DFT results

crystal & space group & system & functional & CBM effective mass [m0] \\
\hline
BaAg2O2 & I41/amd & on the lattice of SrAg2O2 & DFT-PBEsol & 0.21 \\